Simulation summary

| compound | symmetry | system | functional | remark | result |
|---|---|---|---|---|---|
| monoclinic FeB₂O₄ | C2/c, monoclinic | Al substitutional on Fe (Al_Fe), 1 in 4 | HSE | not the ground state | computed widest gap near the Fermi level 2.262 eV; computed gap between filled and empty levels 2.262 eV; net spin moment of the cell 11 μB; largest spin moment on one atom 3.378 μB |
| rhombohedral ordered Ge₀.₁₂₅Si₀.₈₇₅ | R3m, rhombohedral | Sb substitutional on Si (Sb_Si) (site 12 of 14), 1 in 42 | GGA-PBEsol | - | computed widest gap near the Fermi level 0.265 eV; computed gap between filled and empty levels 0.000 eV |
| RhPSe | P213 | (001) surface, 11.6 Å film | r²SCAN | - | ionization potential 5.18 eV |
| Cu3In7 | Im-3m | neutral Cu vacancy, 40-atom cell | r²SCAN | - | mean outward shift of the defect site's first shell of neighbours -0.066 Å; largest shift of a host atom 0.129 Å |
| NbSn2S6 | - | neutral Nb vacancy in a sheet, 36-atom cell | r²SCAN | - | height between the outermost atoms 3.021 Å; mean outward shift of the defect site's first shell of neighbours 0.240 Å; largest shift of a host atom 0.249 Å |
| BaIrNiZn | R3m | (11-20) surface, 8.5 Å film | r²SCAN+rVV10 | - | work function 3.34 eV |
| Ga₆Te₄SeS | - | neutral missing Te atom (v_Te) (site 4 of 4) in a sheet, 60-atom cell, from the pure elements | r²SCAN | - | formation energy 2.32 eV |
| rhombohedral AlGa₃In₂N₆ | R3, rhombohedral | P substitutional on N (P_N) (site 4 of 4), 1 in 12 | HSE | - | computed widest gap near the Fermi level 2.078 eV; computed gap between filled and empty levels 2.078 eV |